formula & space group & case & functional & remark & formation energy [eV] \\
\hline
Ta$_2$BP & P6$_3$/mmc & neutral native phosphorus interstitial, 32-atom cell, chemical potentials of the pure elements & LDA & doubtful: it includes the strain energy of another functional's geometry & 2.5 \\
Sn$_2$Ge$_3$ & I4$_1$ & neutral germanium monovacancy (next to 2 Ge and 2 Sn), 30-atom supercell, Sn-rich conditions & TPSS & doubtful: it includes the strain energy of another functional's geometry & 1.2 \\
SiAs$_2$ & - & neutral silicon monovacancy (site 2 of 2) in a sheet, 48-atom supercell, As-rich conditions & PBEsol & - & 1.9 \\
RaCdSbF & P4/nmm & neutral cadmium monovacancy, 32-atom cell, chemical potentials of the pure elements & r2SCAN+rVV10 & doubtful & 1.3 \\
GaB$_3$N$_2$P$_2$ & Cm & neutral gallium-on-phosphorus antisite defect (next to 3 B), 32-atom cell, chemical potentials of the pure elements & rVV10 & - & 1.3 \\
Mo$_2$V$_2$S$_7$Te & P3m1 & neutral tellurium-on-sulfur antisite defect (site 6 of 7), 36-atom cell, chemical potentials of the pure elements & HSE06+D3(BJ) & doubtful: it includes the strain energy of another functional's geometry & 0.8 \\
Ta$_2$VPd$_9$ & P4/mmm & neutral palladium monovacancy (site 3 of 4), 24-atom cell, chemical potentials of the pure elements & vdW-DF2 & not the ground state; doubtful: it includes the strain energy of another functional's geometry & 0.6 \\
CdHgZn$_6$Te$_8$ & Cm & neutral tellurium monovacancy (site 2 of 8), 32-atom cell, chemical potentials of the pure elements & PET-OMat-S (machine-learned potential) & - & 2.7 \\
Ti$_5$TaIr$_2$ & P$\bar{4}$m2 & neutral iridium-on-titanium antisite defect (site 1 of 2), 32-atom cell, chemical potentials of the pure elements & r²SCAN & - & -1.2 \\
Au$_4$In$_2$Sb & P2$_1$/m & neutral indium-on-antimony antisite defect, 28-atom cell, chemical potentials of the pure elements & PBEsol & - & -0.2 \\
HgC$_4$N$_2$H$_4$Br$_2$ & C2/m & neutral nitrogen monovacancy, 26-atom cell, chemical potentials of the pure elements & r2SCAN+D3(BJ) & - & 1.4 \\
In$_3$GaAl$_2$N$_6$ & R3 & neutral indium monovacancy, 24-atom cell, chemical potentials of the pure elements & r²SCAN & - & 6.1 \\
Mo$_6$PtGa & Pm$\bar{3}$ & neutral platinum monovacancy, 32-atom cell, chemical potentials of the pure elements & revTPSS & doubtful: it includes the strain energy of another functional's geometry & 4.6 \\
Ba$_2$Bi$_2$Se$_5$ & P$\bar{3}$m1 & neutral barium monovacancy, 36-atom cell, chemical potentials of the pure elements & rVV10 & - & 5.8 \\
Zn$_7$Se$_6$Te & Imm2 & neutral zinc monovacancy (site 3 of 4), 28-atom cell, chemical potentials of the pure elements & r2SCAN+rVV10 & - & 2.8 \\
Sr2Ag4In3Al & P-4m2 & neutral In vacancy (4-fold site), 30-atom cell, from the pure elements & PBEsol & - & 1.1 \\
MgY$_3$Sc$_3$Se$_8$ & R$\bar{3}$m & neutral scandium monovacancy, 30-atom cell, chemical potentials of the pure elements & PBEsol & - & 1.8 \\
YPt2B2C & I4/mmm & neutral C vacancy, 30-atom cell, from the pure elements & vdW-DF2 & - & 1.8 \\
Sn$_4$S$_3$Se$_4$Te & R3m & neutral tellurium-on-tin antisite defect (next to 3 S and 3 Se), 24-atom cell, chemical potentials of the pure elements & HSE06 & doubtful: it includes the strain energy of another functional's geometry & 1.6 \\
B$_5$P$_2$As$_2$Sb & R3m & neutral arsenic monovacancy (site 2 of 2), 30-atom cell, chemical potentials of the pure elements & PBEsol & - & 5.6 \\
BaIn$_2$S$_2$Se$_2$ & Cccm & neutral barium-on-indium antisite defect, 28-atom cell, chemical potentials of the pure elements & PBEsol & doubtful & -0.9 \\
MgSn2O3 & Pmmn & neutral O interstitial, 24-atom cell, from the pure elements & LDA & doubtful: it includes the strain energy of another functional's geometry & -2.8 \\
Hf$_2$In$_4$Ga & P4/mbm & neutral indium-on-hafnium antisite defect, 28-atom cell, chemical potentials of the pure elements & LDA & doubtful: it includes the strain energy of another functional's geometry & 1.4 \\
Ga2TeSe & - & neutral Ga-on-Te antisite in a sheet, 32-atom cell, from the pure elements & LDA & doubtful: it includes the strain energy of another functional's geometry & 2.3 \\